Simulation summary

URe3O12 (space group Im-3m) was studied in MACE-MPA-0 (machine-learned potential), where its θ_D^el equals 452.6 K.

trigonal Co1 Li9 Mg2 O3 (space group P-3m1) was studied in PET-OMat-S (machine-learned potential), where its θ_D^el equals 463.9 K.